| compound | space group | system | functional | remark | result | observed |
|---|---|---|---|---|---|---|
| F6NbZr | Fm-3m, cubic | neutral Zr vacancy defect, 32-atom supercell, elemental reference states | PET-MAD-S 1.6 (machine-learned potential) | - | E_form 0.88 eV | - |
| C7Nb6Ta | R-3m, rhombohedral | Nb-site Bi (site 1 of 3), 5.56% Bi doping | optB88-vdW | - | electronic DOS in a window of about ±0.4 eV centered on the Fermi energy 0.346 states/eV per atom | - |
| Al2PSb | P3m1, trigonal | (11-20) slab, 10.2 Å slab | r2SCAN | - | theoretical energy gap 1.28 eV | - |
| Ca2Ir3O8 | R-3m, rhombohedral | - | LAK | doubtful: the average over energy may be far from the value at the Fermi level itself, and can even change the other way | electronic DOS in a window of about ±0.4 eV centered on the Fermi energy 0.456 states/eV per atom | - |
| C2TiZr | Pmmn, orthorhombic | (010) slab, 7.2 Å slab | PBEsol | - | electronic DOS in a window of about ±0.2 eV centered on the Fermi energy 0.326 states/eV per atom | - |
| rhombohedral tetraaluminium tricarbide | - | neutral C vacancy defect (6-fold site), 28-atom supercell at -1.5% equibiaxial strain parallel to (0001), C-rich growth conditions | BLYP | doubtful: it includes the strain energy of another functional's geometry | E_form 3.21 eV | - |
| HfO4W | Cmmm, orthorhombic | - | RPBE | - | theoretical energy gap 0.00 eV | - |
| C6Si5Sn | P3m1, trigonal | Si-site Ga (site 2 of 5), 1 in every 20 substituted | PBEsol | - | length of lattice vector a 3.167 angstrom; lattice parameter c 15.67 angstrom; volumetric strain based on volume per atom 0.758 % | - |
| HfZrC2 | P4/mmm | neutral Hf vacancy, 32-atom cell | PBE | - | electronic DOS in a window of about ±0.4 eV centered on the Fermi energy 0.258 states/eV per atom | - |
| BrCl3Ni2 | C2/m, monoclinic | ultrathin sheet, 1 ML | rev-vdW-DF2 | - | largest on-site spin moment 1.425 Bohr magnetons | - |
| α-tellurium(IV) oxide | - | (001) slab, 7.4 Å slab | PBEsol | - | surface energy σ 0.17 J/m2 | - |
| corundum-type gallium sesquioxide | - | - | LDA | doubtful: it includes the strain energy of another functional's geometry | formation energy per atom -2.19 eV atom⁻¹ | Ga2O3 (β, monoclinic, C2/m): formation enthalpy = -1089.1 kJ/mol |
| GeSiSn2 | R3m, rhombohedral | neutral O in an interstitial position, 28-atom supercell, elemental reference states | SCAN | doubtful: it includes the strain energy of another functional's geometry | E_form -3.34 eV | - |
| SiP | - | sheet | PBE | - | IP 5.83 eV | - |
| AsGa5P3Sb | P1, triclinic | - | PBE | - | theoretical energy gap 0.80 eV | - |
| ReSnS2Te2 | Imm2 | - | PBEsol | - | formation energy per atom -0.25 eV atom⁻¹ | - |
| SrZn2Si2 | Imm2 | (010) surface, 4.4 Å film | MACE-MPA-0 (machine-learned potential) | - | surface energy σ 0.64 J/m2 | - |
| Si5Sn3 | R3m, rhombohedral | Si-site P (site 4 of 5), +1.6% biaxial strain in the (0001) plane, 1/20 doping | LDA | - | electronic DOS in a window of about ±0.4 eV centered on the Fermi energy 0.116 states/eV per atom | - |
| Al3AsGa2P4 | Cm, monoclinic | (010) slab, 5.8 Å slab | PBEsol | - | IP 5.52 eV | - |
| Al5As6Ga | C2/m, monoclinic | neutral Ga-on-Al antisite defect (site 3 of 3), simulation box of 36 atoms | PBE+D4 | - | electronic DOS in a window of about ±0.4 eV centered on the Fermi energy 0.294 states/eV per atom | - |
| half-Heusler PdSbSc | - | - | PBE | doubtful: the gap is so narrow that the bands may be inverted | directionally averaged hole effective mass (harmonic mean) 0.303 m₀ | - |
| CMoNTi | P3m1, trigonal | Mo-site W, 1 in every 9 substituted | PBEsol | - | substitution energy E_sub 0.12 eV | - |
| InAlN2 | P3m1 | C substituting for N (next to 4 Al), 6.25% C | PBE | - | largest on-site spin moment 0.257 Bohr magnetons | - |
| CGe5 | Imm2, orthorhombic | (100) slab, 3.8 Å slab | RPBE | - | IP 4.59 eV | - |